First-principles data

AuGa₃Sc₂ (P3m1) / DFT (r2SCAN) / DOS within ~0.2 eV of E_F: 0.224 states/eV per atom
AlGaRu₂ (P4/mmm) / DFT (r2SCAN) / DOS within ~0.2 eV of E_F: 0.795 states/eV per atom / mean Fermi speed: 4.874 10⁵ m/s
GaMg₂Sn (I4/mmm) / DFT (PBEsol) (remark: without LO-TO splitting) / top zone-centre optical mode: 220 cm⁻¹
trirutile-type Bi₂MgO₆, uniaxially strained by +3% along [001] / optB88-vdW / mean atomic volume: 13.6 Å^3/atom
SiS2 (P21/c) / r2SCAN+D3(BJ) / average bond length from Si to its 4 closest atoms: 2.133 Å
silicon diselenide (SiSe₂) (I4̄2d) / DD-r2SCANH / calculated energy gap: 3.78 eV [experimental value: SiSe2 (phase not stated): band gap = 2.4 eV]
Pt₂W (I4/mmm) / hybrid DFT (HSE06) / mean atomic volume: 15.3 Å^3/atom
Ba₂FO₃Sc (P4/nmm), uniaxially strained by -1.6% along [001] / hybrid DFT (HSE06) / calculated energy gap: 5.12 eV
3R-molybdenum disulfide (R3m), uniaxially strained by -1% along [11̄00] / GFN1-xTB (tight binding) (remark: doubtful: it relaxed to a cell whose proportions differ from the given one's by over 8%) / calculated minimum vertical band gap: 1.416 eV
silver lanthanum molybdate (LaAgMo₂O₈) (I4̄), (001) in-plane biaxial strain of +3%, no out-of-plane cell relaxation / hybrid DFT (HSE06) / calculated energy gap: 4.23 eV
GaLiPdZr (F4̄3m), same cell size and shape as LiZrPdAl / DFT (r2SCAN) / mean distance to the closest neighbouring atom: 2.744 Å / Ga-site bond length averaged over the 8 nearest neighbours: 2.744 Å
silver tetraiodozincate (Ag₂ZnI₄) (I4̄) / r2SCAN+SOC / mean atomic volume: 35.9 Å^3/atom
Ag₂CuMg (I4/mmm), (110) in-plane biaxial strain of -2.4% / PET-OMAD-S (machine-learned potential) / lowest optical-branch frequency at the BZ center (negative for an imaginary mode): 96.20 cm⁻¹
As₄MoTaW₂ (Amm2), same cell size and shape as TaW₂MoP₄ / DFT (r2SCAN) / mean distance to the closest neighbouring atom: 2.468 Å / As-site bond length averaged over the 6 nearest neighbours: 2.474 Å
Cu₂O₄Si (I4̄2d), (001) in-plane biaxial strain of +1.6%, no out-of-plane cell relaxation / hybrid DFT (HSE06) / total magnetic moment per atom: 0.29 μ_B/atom
Al₂InN₃ (P3m1) / DFT (r2SCAN) / mean atomic volume: 12.1 Å^3/atom
Cd3Hg2Te5 (I-4m2) / DD-RSH-CAM / calculated energy gap: 0.92 eV
CIn₂OTi₄ (P3̄m1) / DFT (PBEsol) (remark: without LO-TO splitting) / top zone-centre optical mode: 656 cm⁻¹
Ga₂MnSn₆ (P6̄2m) / PBEsol+DMFT (remark: not the ground state) / calculated energy gap: 0.00 eV
BaGa₂Pd₂Sc (P3̄m1) / r2SCAN+SOC / mean atomic volume: 22.1 Å^3/atom
AgAlZr₂ (P4/mmm) / PET-MAD-S 1.6 (machine-learned potential) / ΔH_f: -0.27 eV per atom
PbSSeSn (R3m), (0001) in-plane biaxial strain of +2.4% / DFT (r2SCAN) / lowest optical-branch frequency at the BZ center (negative for an imaginary mode): -70.09 cm⁻¹
AgC₂Rb (P4/mmm) / r2SCAN+D3(BJ) / ΔH_f: 0.32 eV per atom
Ge₇Si (R3) / DFT (r2SCAN) / density: 5.373 g cm⁻³ / mean distance to the closest neighbouring atom: 2.412 Å / a-axis lattice constant: 9.779 Å / c-axis lattice parameter: 6.006 Å / Si-site bond length averaged over the 4 nearest neighbours: 2.436 Å